At the HSE06 hybrid DFT level, AgCuFeAlTe4 (Pmm2, orthorhombic) shows a calculated band gap of 0.86 eV.
According to r2SCAN+rVV10, indium monoselenide(120) (P4_2/m, tetragonal) (remark: may be polar) has a surface energy of 0.47 J/m².
At the r2SCAN meta-GGA level, Sc5Ge2 (Ibam, orthorhombic) shows an energy of formation of -0.57 eV per atom.
At the r2SCAN+U+rVV10 level, Co2Sb2O5 (Pbam, orthorhombic) shows a net moment of 0.00 μB per atom.
According to r2SCAN meta-GGA, Co2MnSi(221) (Cmcm, orthorhombic) has a work function of 4.69 eV.
According to r2SCAN meta-GGA, Ba3Sn4Ge2 (P3m1) has a shear modulus of 24 GPa and a Young's modulus of 60 GPa.
At the r2SCAN meta-GGA level, the (110) surface of YVO4 (P21/c) shows an ionization potential of 7.48 eV.
According to r2SCAN meta-GGA, TiTaC (P2_1/m, monoclinic) has a density of 9.90 g/cm³, a cohesive energy of 7.45 eV/atom and a states at Fermi level of 0.719 per eV per atom.
According to r2SCAN meta-GGA, BaClF5 (I4/mcm) has a density of 3.96 g/cm³, an energy above competing phases of 63 meV/atom and a cohesive energy of 3.24 eV/atom.
According to r2SCAN meta-GGA, CaTiO3 (R3c) has an energy of formation of -3.44 eV per atom. Experiment gives CaTiO3 (Pnma) a formation enthalpy of -1660.6 kJ/mol (298 K).
According to r2SCAN+rVV10, hafnium oxynitrate (R-3, rhombohedral) has a volume of 12.9 Å³ per atom.
According to r2SCAN meta-GGA, CaGaSb2 (R-3m, rhombohedral) has a net moment of 0.00 μB per atom.